DFT results

| formula | symmetry | system | theory | result |
|---|---|---|---|---|
| CaIrMnSi2 | I-4m2 | - | r2SCAN | DOS within ~0.2 eV of E<sub>F</sub> 0.283 states/eV per atom; spin polarization around the Fermi energy 11.28 %; largest atomic spin magnetic moment 3.034 Bohr magnetons |
| trigonal TiZrC | No. 156 | - | LDA | DOS within ~0.2 eV of E<sub>F</sub> 0.672 states/eV per atom; average Fermi velocity 2.684 10⁵ m/s |
| cubic Sc<sub>2</sub>PtPd | No. 225 | - | SCAN | DOS within ~0.2 eV of E<sub>F</sub> 0.546 states/eV per atom; average Fermi velocity 6.679 10⁵ m/s |
| tetragonal RuPt | No. 129 | - | PBEsol | DOS within ~0.2 eV of E<sub>F</sub> 0.855 states/eV per atom; average Fermi velocity 5.375 10⁵ m/s; ħω_p (directional average) 7.516 eV; bare in-plane plasma frequency ω<sub>p</sub>,ab 8.220 eV; unscreened plasma frequency along c 5.857 eV; bulk resistivity × MFP, directional mean 5.527 10⁻¹⁶ Ω m² |
| orthorhombic Fe<sub>5</sub>Ge | No. 65 | - | r²SCAN+rVV10 | DOS within ~0.2 eV of E<sub>F</sub> 0.547 states/eV per atom; spin polarization around the Fermi energy -40.46 %; largest atomic spin magnetic moment 2.805 Bohr magnetons |
| orthorhombic CrNi<sub>5</sub> | No. 65 | at the lattice parameters of WNi<sub>5</sub> | r2SCAN | DOS within ~0.2 eV of E<sub>F</sub> 1.054 states/eV per atom; spin polarization around the Fermi energy 8.22 %; largest atomic spin magnetic moment 2.653 Bohr magnetons |
| tetragonal SrAuZnSi<sub>2</sub> | No. 119 | - | SCAN | DOS within ~0.2 eV of E<sub>F</sub> 0.220 states/eV per atom |
| orthorhombic Mo<sub>4</sub>Rh<sub>3</sub>Pt | No. 42 | - | rev-vdW-DF2 | DOS within ~0.2 eV of E<sub>F</sub> 0.626 states/eV per atom |